Calculated properties

Calculations on B on Mg's site next to Ga on Mg's site in MgO (Fm-3m) with HSE (remark: B_Mg–Ga_Mg(-3) has rearranged away from the named sites; the host may rearrange around B_Mg–Ga_Mg(-3); some electrons of B_Mg–Ga_Mg(-3) may be the host's own; some electrons of B_Mg(-2) may be the host's own) yield a complex binding energy (B(Mg)^{2-} + Ga(Mg)^{-} -> (B(Mg)–Ga(Mg))^{3-}, energy released on pairing) of 1.59 eV.